Simulation summary

Task: estimate the HSEsol result for NaMg2AlTe4 (Pmn21).
Answer: calculated direct band gap 3.19 eV, calculated band gap with SOC 2.91 eV, ρ_calc 3.77 g/cm³ and ΔE vs. competing phases 18 meV atom⁻¹

Q: What does r2SCAN+rVV10 give for ReTl2Cl6 (Fm-3m, no. 225)?
A: The calculated direct band gap is 1.95 eV.